Crystal & Symmetry & System & Theory & Result \\
\hline
Na2InBiI6 & R3 & - & DD-PBE0 & calculated E$_{g}$ 2.66 eV \\
Sn$_{5}$GeSi$_{3}$C & Cm & -4.5% biaxial strain in the (001) plane, other dimensions held & r2SCAN & softest optical mode frequency at q = 0 (negative if unstable) 45.17 cm⁻¹ \\